{"formula": "InGaZnO4 (amorphous)", "case": "O atom (bonded to 1 Ga and 2 Zn; 3.64 Å from the defect) at an O vacancy (charge +2; the missing O was bonded to 2 In and 2 Zn; nearest metals Zn at 2.2 Å, In at 2.3 Å, In at 2.4 Å, Zn at 2.5 Å and Zn at 3.4 Å)", "xc": "DFT (r2SCAN)", "remark": "such values missed their lab check; a learned potential made the glass", "nuclear quadrupole coupling constant C_Q of ¹⁷O [MHz]": 5.07, "electric field gradient asymmetry parameter": 0.17}